DFT (PBEsol) gives Cu8GaGe2 (Immm, no. 71) a Debye temperature from elastic constants of 311.6 K.